Simulation summary

r2SCAN predicts that GeSn4S2Te3 in I4mm has a volume per atom of 29.1 Å^3/atom.
PET-OMAD-S (machine-learned potential) gives h-tungsten(VI) oxide in P6/mmm, no. 191 (+3% uniaxial strain parallel to [1-100]) an E_strained − E_unstrained of 14.30 meV per atom and a σ_uniaxial (tensile > 0) of 10.10 GPa.
PBE gives SiGe in I-4m2, no. 119 a volume per atom of 17.3 Å^3/atom.
PBE predicts that γ''-iron mononitride (remark: without LO-TO splitting) has a highest phonon wavenumber at q = 0 (without LO–TO splitting) of 624 1/cm.
r2SCAN+rVV10 gives W2Mo2Se7Te in Cm, no. 8 a ΔEf of -0.62 eV/atom.
SevenNet-0 (machine-learned potential) gives Zr3GeO8 in R-3m, no. 166 a frequency of the lowest Γ-point optical mode (negative values denote imaginary frequencies) of -172.4 1/cm.
PBEsol predicts that GaAlAs2 in P-4m2, no. 115 (remark: without LO-TO splitting) has a highest phonon wavenumber at q = 0 (without LO–TO splitting) of 383 1/cm.
PBEsol predicts that HfZr3O8 in Pm, no. 6 ((001) in-plane biaxial strain of +1.2%) has a d_max from Zr to its first coordination shell of 2.253 Å and a (001) out-of-plane strain of -1.112 %.
PBE+U predicts that MnVOF5 in P3_1, no. 144 has a magnetic moment per atom of 0.62 μ_B/atom.
HSE06 gives Pb3SSe2 in Immm, no. 71 a computed band gap of 0.87 eV.
When TiO2 (rutile, P42/mnm) is measured, the bulk modulus is 213.6 GPa (single crystal, 298 K, isothermal, ultrasonic). PBE predicts that TiO2 in P6222 has a bulk modulus K of 77 GPa.
Measurements on unstrained LaCuOSe (P4/nmm) find a band gap of 2.8 eV (direct). GW (G₀W₀@PBE) gives lanthanum copper oxyselenide (LaCuOSe) in P4/nmm, no. 129 (-2.4% biaxial (001) strain at constant perpendicular cell length) a computed band gap of 2.63 eV.
LAK gives Y2NiSiO6 in P4/mmm, no. 123 a DOS near EF (about ±0.2 eV) of 0.059 states/eV per atom, a spin polarization ratio near the Fermi energy of 11.35 % and a largest atomic spin magnetic moment of 1.675 Bohr magnetons.
PBE+U gives Cs3NiF5 in P4/mbm, no. 127 an a of 7.960 Å and a lattice parameter c of 6.737 Å.
rev-vdW-DF2 gives YSc3Al2N6 in Cm a volume per atom of 11.4 Å^3/atom.
LDA predicts that Ba3In2O6 in I4/mmm, no. 139 has a me* of 0.29 m₀.
HSE06@PBE predicts that a sheet of Bi3SbS3Te3 (-2% biaxial strain in its plane) has a computed band gap of 1.43 eV.
RPBE predicts that cesium tin(IV) chloride (Cs2SnCl6) in Fm-3m, no. 225 (at a pressure of 1 GPa) has a me* of 0.53 m₀.
PBE gives CrMn3Te4 in C2/m, no. 12 a volume per atom of 23.0 Å^3/atom.
Measurements on unstrained GaAs (F-43m) find an electron mass of 0.068 m_e (Γ valley). PBE predicts that zinc-blende GaAs in F-43m (+3% shear strain between [110] and [001]) has a me* of 0.03 m₀.
PBE predicts that Ba2Ge3 in Imm2, no. 44 has a DOS near EF (about ±0.2 eV) of 0.645 states/eV per atom.
MACE-MPA-0 (machine-learned potential) predicts that Pt6ZnIn in P4/mmm (remark: without LO-TO splitting) has a highest phonon wavenumber at q = 0 (without LO–TO splitting) of 174 1/cm.
PET-MAD-S 1.6 (machine-learned potential) predicts that In2Al3P4As in R3m, no. 160 has a bulk modulus K of 71 GPa.
revPBE gives CrTiCN in Cm, no. 8 (at a pressure of 4.5 GPa) a DOS near EF (about ±0.4 eV) of 0.339 states/eV per atom and a largest atomic spin magnetic moment of 1.685 Bohr magnetons.